First-principles data

ordered Ba0.5Sr1.5Zn [P4mm, tetragonal]
functional: SevenNet-0 (machine-learned potential)
remark: without LO-TO splitting
top optical phonon: 98 cm-1

SbAsN6 [R3, rhombohedral], +1.5% uniaxial strain along [11-20], other dimensions held
functional: DFT-PBEsol
remark: without LO-TO splitting
top optical phonon: 913 cm-1

La2InGa3Al4 [Amm2], -1.6% uniaxial strain along [001]
functional: DFT (r2SCAN)
remark: without LO-TO splitting
top optical phonon: 290 cm-1

Sr2SiO4 [P2_1/m, monoclinic]
functional: hybrid DFT (HSE06)
remark: without LO-TO splitting
top optical phonon: 924 cm-1

tetragonal HgCu2I4, +1.5% uniaxial strain along [001]
functional: GFN1-xTB (tight binding)
remark: without LO-TO splitting
top optical phonon: 182 cm-1

KAg2 [Imma], on the lattice of KIn2
functional: DFT-PBEsol
remark: without LO-TO splitting
top optical phonon: 109 cm-1

YCuP [P-6m2]
functional: HISS
remark: without LO-TO splitting
top optical phonon: 353 cm-1

PdZr2Sb3 [P-4m2, tetragonal], +3% biaxial strain in the (001) plane
functional: hybrid DFT (HSE06)
remark: without LO-TO splitting
top optical phonon: 186 cm-1

Cd2HgS2Se [Imm2, orthorhombic]
functional: DFT (LDA)
remark: without LO-TO splitting
top optical phonon: 282 cm-1

Ag2TeI4 [I4/m], +1.6% biaxial strain in the (100) plane
functional: AM05
remark: without LO-TO splitting
top optical phonon: 139 cm-1

WFePb2O6 [Fm-3m, cubic], on the lattice of Ba2FeWO6
functional: DFT (r2SCAN)
remark: without LO-TO splitting
top optical phonon: 725 cm-1

InGa2AlSb4 [P3m1]
functional: DFT-PBEsol
remark: without LO-TO splitting
top optical phonon: 309 cm-1

Hf3MoCN3 [Pm-3m]
functional: DFT (r2SCAN)
remark: without LO-TO splitting
top optical phonon: 597 cm-1

Rh2TiNb3 [P4mm, tetragonal], on the lattice of Hf3TiRh2
functional: DFT-PBEsol
remark: without LO-TO splitting
top optical phonon: 212 cm-1

Zn2Hg2CdSe5 [R3m, rhombohedral], +1.2% biaxial strain in the (0001) plane
functional: PET-OMAD-S (machine-learned potential)
remark: without LO-TO splitting
top optical phonon: 219 cm-1

NaBrF2 [P6_3/mmc, hexagonal], at 12 GPa
functional: DFT-PBEsol
remark: without LO-TO splitting
top optical phonon: 596 cm-1